compound  symmetry  case  method  εzz (z normal to the (0001) plane) [%]
RuIr  P-6m2  (0001)-plane biaxial strain: -1.2%  GGA-PBE  0.789